Q: What does r2SCAN+rVV10 give for bis(ethylcyclopentadienyl)ruthenium adsorbed on a full inhibitor layer of butylphosphonic acid (bound by BuPO3H2 → PC4H10O3* + H*; 2.8 per nm²) on wurtzite CoO(0001) with 5.7 bridging OH per nm² (a model of cobalt's native oxide) (1.40 nm² cell) (remark: not checked against measurements)?
A: The adsorption energy for molecular (undissociated) adsorption, negative if favourable is -0.99 eV.

Q: What does transition-state theory on r2SCAN+rVV10 give for MoO2Cl2 adsorbed on a full inhibitor layer of (dimethylamino)trimethylsilane (bound by SiMe3(NMe2) → SiC5H14N* + ½ H2; 2.0 per nm²), less one molecule per cell, on bare Rh(111) (0.99 nm² cell, gas at 10 Pa) (remark: not checked against measurements; r2SCAN+rVV10's magnetism here may be an artefact; with estimated vibrations)?
A: The lg θeq for molecular adsorption at 400 °C, with no reactions considered is 0.0.

Task: estimate the transition-state theory on r2SCAN+rVV10 result for bis(ethylcyclopentadienyl)ruthenium adsorbed on a full inhibitor layer of butylsilane (bound by SiH3(nBu) → SiC4H11* + ½ H2; 5.6 per nm²) on clean (100) surface of TiN (1.78 nm² periodic slab, gas held at 10 Pa) (remark: not checked against measurements; with estimated vibrations).
Answer: lg θeq for molecular adsorption at 250 °C, with no reactions considered -10.5

Q: What does transition-state theory on rev-vdW-DF2//r2SCAN+rVV10 give for the reaction C8H20NSi* → CH2* + C7H18NSi* at a full inhibitor layer of butyl(dimethylamino)dimethylsilane (bound by SiMe2(nBu)(NMe2) → SiC8H20N* + ½ H2; 1.9 per nm²) on clean Ru(0001) surface (1.57 nm² supercell) (remark: r2SCAN+rVV10 missed its lab check on layers' densities and losses; the products may lie far above their lowest places; with estimated vibrations)?
A: The log10 of the rate constant of the reverse reaction in s⁻¹ at 250 °C is 7.1.